Computed values

monoclinic Sn8Ni7(0 1 5) surface [P2/m, no. 10], non-spin-polarized by DFT (r2SCAN) → γ_surf 1.07 J/m²
TiSi [Fm-3m], (100) surface by DFT (r2SCAN) → γ_surf 1.01 J/m²
D024 TiPt3 [P63/mmc], (10-10) surface by DFT (r2SCAN) → γ_surf 2.11 J/m²
rhombohedral In3ZnNa2(12-32) surface [R-3m, no. 166] by DFT (r2SCAN) → γ_surf 0.45 J/m²
AuCu3-type Sn3U(1 0 0) surface by DFT (r2SCAN) → γ_surf 0.84 J/m²
gamma-Ca2SiO4(1 0 0) surface [Pnma, no. 62] by DFT (r2SCAN) → γ_surf 1.08 J/m²
cubic Zr2Sc2O7(3 3 1) surface [Fd-3m, no. 227] by DFT (r2SCAN) (remark: perhaps lowered by a distortion) → γ_surf 0.58 J/m²
orthorhombic AuSc3O(0 1 0) surface [Imma, no. 74] by r2SCAN+rVV10 → γ_surf 1.81 J/m²
monoclinic Sn2Be2AsP3(2 0 -1) surface [C2, no. 5] by r2SCAN+rVV10 (remark: may be polar) → γ_surf 1.14 J/m²
monoclinic IrNa2Cs2O4(1 1 -1) surface [C2/m, no. 12] by DFT (r2SCAN) → γ_surf 0.35 J/m²
zinc-blende AlP [F-43m], (110) surface by DFT (r2SCAN) → γ_surf 1.04 J/m²
rhombohedral PbIn6(41-50) surface [R-3, no. 148] by DFT (r2SCAN) → γ_surf 0.36 J/m²